N4Ti2VZr in F222, neutral vacancy on the zirconium sublattice (v_Zr), 32 atoms per supercell by PBEsol -> density of electronic states g(E) within roughly 0.4 eV on either side of the Fermi level 0.433 states/eV per atom, net spin magnetic moment per cell 0.000 μB, maximum atom-resolved spin moment 0.000 μB
Ca4Pt3 in R-3m by PBEsol -> density of electronic states g(E) within roughly 0.4 eV on either side of the Fermi level 0.344 states/eV per atom
O6Sr3Ti2 in I4/mmm, nitrogen atom occupying an oxygen lattice site (N_O) (next to 1 Ti), 16.7% N doping by HSE12s+SOC -> density of electronic states g(E) within roughly 0.4 eV on either side of the Fermi level 0.156 states/eV per atom
C5Nb2Si3 in P3m1, boron atom occupying a carbon lattice site (B_C) (site 3 of 5), 1 out of 20 by PBEsol -> density of electronic states g(E) within roughly 0.4 eV on either side of the Fermi level 0.332 states/eV per atom
MnP3Pt7Sr2 in F222, antimony atom occupying a phosphorus lattice site (Sb_P) (4-fold site), 1 out of 6 by PBEsol -> density of electronic states g(E) within roughly 0.4 eV on either side of the Fermi level 0.418 states/eV per atom, spin polarization near the Fermi level 12.56 %, net spin magnetic moment per cell 9.181 μB, maximum atom-resolved spin moment 4.070 μB
ZrCr2Al4 in I4/mmm by MS2 (remark: doubtful: the cells may differ in a second way, such as a distortion that only some of them made, so their differences needn't come from the stated change) -> density of electronic states g(E) within roughly 0.4 eV on either side of the Fermi level 0.681 states/eV per atom
HfZrTi4N6 in P3m1, F substituting for N (site 2 of 6), 1 in 24 by HISS -> density of electronic states g(E) within roughly 0.4 eV on either side of the Fermi level 0.293 states/eV per atom
C2SiTi3 in P63/mmc by PBEsol -> density of electronic states g(E) within roughly 0.4 eV on either side of the Fermi level 0.300 states/eV per atom